Simulation summary

Pd2VGe [P63/mmc] was studied in DFT-r2SCAN, where its magnetization M equals 0.00 Bohr magnetons per atom. W2Mn21B6 [I4mm] was studied in DFT-r2SCAN, where its magnetization M equals 0.00 Bohr magnetons per atom. Within DFT-r2SCAN, MgCuZn3 [P3] is found to have a magnetization M of 0.00 Bohr magnetons per atom. intermetallic Mn$_{5}$Ir$_{3}$ [P$\bar{4}$m2] was studied in DFT-r2SCAN, where its magnetization M equals 0.42 Bohr magnetons per atom. Within r2SCAN+rVV10, Al$_{2}$F$_{8}$O$_{2}$ [C2] is found to have a magnetization M of 0.00 Bohr magnetons per atom. Within DFT-r2SCAN, the gallium germanide Ga$_{2}$Ge [P2/c] is found to have a magnetization M of 0.00 Bohr magnetons per atom. Within DFT-r2SCAN, Ca5CAs2 [P-62m] is found to have a magnetization M of 0.03 Bohr magnetons per atom. BiMnO3 [C2/c] was studied in r2SCAN+U, where its magnetization M equals 0.80 Bohr magnetons per atom. When BiMnO3 (C2/c) is measured, the saturation moment per atom is 0.72 μB (monoclinic perovskite). Within DFT-r2SCAN, GeI2 [Fd-3m] is found to have a magnetization M of 0.00 Bohr magnetons per atom. the cadmium chromium sulfide CdCr$_{3}$S$_{4}$ [Pmn2$_{1}$] was studied in DFT-r2SCAN, where its magnetization M equals 0.00 Bohr magnetons per atom. the magnesium selenide MgSe$_{2}$ [R$\bar{3}$m] was studied in r2SCAN+rVV10, where its magnetization M equals 0.00 Bohr magnetons per atom. the magnesium palladium titanium oxide Mg$_{2}$Pd$_{3}$Ti$_{2}$O$_{12}$ [C2/m] was studied in r2SCAN+U, where its magnetization M equals 0.00 Bohr magnetons per atom. intermetallic ZrAuTl [P4/nmm] was studied in DFT-r2SCAN, where its magnetization M equals 0.00 Bohr magnetons per atom. Within r2SCAN+U, Y2Ni2O5 [P21/c] is found to have a magnetization M of 0.00 Bohr magnetons per atom. Within r2SCAN+rVV10, LaMg2MnGaP4 [P21/c] is found to have a magnetization M of 0.00 Bohr magnetons per atom. Within DFT-PBEsol, hexagonal Mn5Ge3 [P63/mcm] is found to have a magnetization M of 1.56 Bohr magnetons per atom. Measurements on it find a saturation moment per atom of 1.56 μB (Mn5Si3 type). BeCN$_{2}$ [Pnma] was studied in DFT-r2SCAN, where its magnetization M equals 0.00 Bohr magnetons per atom. Within r2SCAN+U, the manganese hafnium tungsten oxide Mn$_{2}$HfWO$_{6}$ [P1] is found to have a magnetization M of 0.80 Bohr magnetons per atom. Within r2SCAN+U, the zinc manganese oxide ZnMn$_{6}$O$_{7}$ [R3] is found to have a magnetization M of 0.00 Bohr magnetons per atom. Within DFT-r2SCAN, VWSn2 [P-3m1] is found to have a magnetization M of 0.04 Bohr magnetons per atom. Ge$_{3}$N$_{5}$Y [P2$_{1}$3] was studied in DFT-r2SCAN, where its magnetization M equals 0.00 Bohr magnetons per atom. Within r2SCAN+rVV10, the molybdenum selenide MoSe$_{3}$ [P2$_{1}$2$_{1}$2$_{1}$] is found to have a magnetization M of 0.00 Bohr magnetons per atom. Within DFT-r2SCAN, the calcium bismuth tin oxide CaBi$_{2}$SnO$_{8}$ [P$\bar{1}$] is found to have a magnetization M of 0.00 Bohr magnetons per atom. the nickel hafnium oxide Ni$_{2}$HfO$_{4}$ [P1] was studied in r2SCAN+U, where its magnetization M equals 0.19 Bohr magnetons per atom. Within DFT-r2SCAN, intermetallic MnAl [I4$_{1}$/amd] is found to have a magnetization M of 1.50 Bohr magnetons per atom. Within r2SCAN+rVV10, AgCuO$_{4}$P [C2/m] is found to have a magnetization M of 0.00 Bohr magnetons per atom. Within DFT-r2SCAN, intermetallic Y$_{4}$PdPt [Pmc2$_{1}$] is found to have a magnetization M of 0.00 Bohr magnetons per atom. Nb3Al [P42/n] was studied in DFT-r2SCAN, where its magnetization M equals 0.00 Bohr magnetons per atom. STe$_{2}$ [P3$_{1}$] was studied in r2SCAN+rVV10, where its magnetization M equals 0.00 Bohr magnetons per atom. Within DFT-r2SCAN, Y2Si5 [P-1] is found to have a magnetization M of 0.00 Bohr magnetons per atom. the titanium tungsten nitride TiWN$_{3}$ [Imm2] was studied in DFT-r2SCAN, where its magnetization M equals 0.00 Bohr magnetons per atom. CsITe$_{3}$ [P2$_{1}$] was studied in DFT-r2SCAN, where its magnetization M equals 0.00 Bohr magnetons per atom.